1. cyclo[CCCHCHCHCH] on Si-terminated tetragonal WSi₂(112): rev-vdW-DF2 minimum adsorbate–surface C–Si distance 1.89 Å, max. C-C bond length (adsorbate) 1.41 Å
2. adsorbed CH₂CH on the Si-terminated (011) facet of PtSi (axes chosen so that b < a < c): rev-vdW-DF2 minimum adsorbate–surface C–Si distance 1.86 Å, maximum C–H bond distance in the adsorbate 1.10 Å, length of the C–C bond in the adsorbed state 1.34 Å
3. cyclo[CCHCHCHCHCH] on Si-terminated C54 TiSi₂(111): rev-vdW-DF2 minimum adsorbate–surface C–Si distance 1.90 Å, minimum adsorbate–surface C–Ti distance 2.62 Å, max. C-C bond length (adsorbate) 1.42 Å
4. CH₂CH on Co/Si-terminated CoSi(100): rev-vdW-DF2 minimum adsorbate–surface C–Si distance 1.88 Å, minimum adsorbate–surface C–Co distance 2.05 Å, maximum C–H bond distance in the adsorbate 1.10 Å, length of the C–C bond in the adsorbed state 1.41 Å